* uncovered (111) face of iridium, surface Ir atom (bonded to 9 Ir, and to N of the adsorbate; 0.1 Å above the adsorbate-free surface's top heavy atom; one of 2 alike) beside the adsorbed product of the step SiMe3* → SiMe2* + Me* (earlier: SiMe3(NMe2) dissociates at its bond to NMe2), adsorbed at a surface density of 0.98 × 10¹⁴ per cm²: RPBE ΔSCF on r2SCAN+rVV10 geometries (remark: its lab check passed, but had no case like this; the product may have lower forms) iridium 4f7/2 electron binding energy below the Fermi level after calibration against a single experimental peak 60.57 eV, ΔEB(Ir 4f7/2) relative to the substrate line -0.24 eV